Simulation summary

Formula & Symmetry & System & Theory & Result \\
\hline
Sc6Os7Al16 intermetallic & Fm-3m, #225 & partner: Cu(111), face: (1 1 0) & r²SCAN & work of adhesion Wad on Cu(111) (r2SCAN) 2.81 J m⁻²; adhesion-to-cohesion ratio for contact with copper (111) at the r²SCAN level 0.896 \\
scandium tantalum nitride ScTaN2 & P63/mmc, #194 & partner: Cu(111), face: (1 1 0) & r²SCAN & work of adhesion Wad on Cu(111) (r2SCAN) 2.09 J m⁻²; adhesion-to-cohesion ratio for contact with copper (111) at the r²SCAN level 0.67; interface energy γ_int with the (111) face of copper from r²SCAN 2.54 J m⁻² \\